DFT results

the reaction Ir(C2H4)2(acac)* → Ir(C2H4)(acac)* + C2H4* on Ir(111) precovered with 6.2 CH3 per nm², 1.61 nm² cell, acac: acetylacetonate
functional: rev-vdW-DF2
remark: this method missed its lab check on clean surfaces' barriers; a lower path may have been missed; no saddle was found on the path
top of the proposed energy profile, referenced to the adsorbed reactant: 1.61 eV
top of the proposed energy profile, with the gas-phase reactant as the zero of energy: 0.89 eV

the reaction Zr(CH3O)(MeCp)2* → Zr(CH3O)(MeCp)* + (MeCp)* on Al-terminated D023-ZrAl3(110)
functional: optB88-vdW//rev-vdW-DF2
remark: the same calculation in rev-vdW-DF2 missed its lab check; the barrier may be far too high, as the path may not begin at the reactant's lowest pose; no saddle was found on the path
top of the proposed energy profile, referenced to the adsorbed reactant: 0.71 eV

bond scission in SiH3I* yielding SiH3* + I* on Si-terminated HfSi(210) (axes chosen so that b < c < a)
functional: optB88-vdW//rev-vdW-DF2
remark: the same calculation in rev-vdW-DF2 missed its lab check; it probably has a faster way to split; no saddle was found on the path
top of the proposed energy profile, referenced to the adsorbed reactant: 0.00 eV
top of the proposed energy profile, with the gas-phase reactant as the zero of energy: -1.87 eV

reaction Al(Me-amd)(CH3)2* → Al(CH3)2* + Me-amd* on Al/Cu-terminated η2-CuAl(001) (axes b < c < a), Me-amd: N,N'-dimethylacetamidinate
functional: r²SCAN+rVV10//rev-vdW-DF2
remark: the same calculation in rev-vdW-DF2 missed its lab check; no saddle was found on the path
top of the proposed energy profile, referenced to the adsorbed reactant: 0.20 eV
top of the proposed energy profile, with the gas-phase reactant as the zero of energy: -1.79 eV

MoO2(acac)2* to MoO(acac)2* + O* conversion on the (110) surface of molybdenum precovered with 14.3 aluminum atoms per nm², 1.75 nm² cell, acac: acetylacetonate
functional: rev-vdW-DF2
remark: this method missed its lab check on clean surfaces' barriers; no saddle, as the path falls straight to the products
top of the proposed energy profile, referenced to the adsorbed reactant: 0.12 eV
top of the proposed energy profile, with the gas-phase reactant as the zero of energy: -4.97 eV

Al(C2H5)3* → Al(C2H5)2* + C2H5* on the (110) face of CoAl, Al/Co-terminated, with 2.2 CH2CHCH2 nm⁻² preadsorbed, 0.91 nm² cell
functional: r²SCAN+rVV10//rev-vdW-DF2
remark: the same calculation in rev-vdW-DF2 missed its lab check on clean surfaces' barriers; an adsorbed state may be short-lived; no saddle, as the path falls straight to the products; the slab's lower magnetic state isn't used; the top lies below the separated reactants or products
top of the proposed energy profile, referenced to the adsorbed reactant: -0.05 eV

reaction Ni(iPr-amd)* → Ni* + iPr-amd* on Al-terminated NiAl(100), iPr-amd: N,N'-diisopropylacetamidinate
functional: RPBE//rev-vdW-DF2
remark: no saddle was found on the path
top of the proposed energy profile, referenced to the adsorbed reactant: 0.72 eV